Crystal, Case, Method, Remark, Activation barrier from the separately adsorbed reactants [eV]
reaction Rh(EtCp)(chd)* + H* → Rh(chd)* + EtCpH* on Rh(211), "EtCpH: 1-ethylcyclopentadiene, chd: 1,3-cyclohexadiene", optB88-vdW//rev-vdW-DF2, "the same calculation in rev-vdW-DF2 missed its lab check; an adsorbate's ring lies on the surface, and has nearly left its metal; the path may rise further; only an estimate, as no saddle converged", 2.80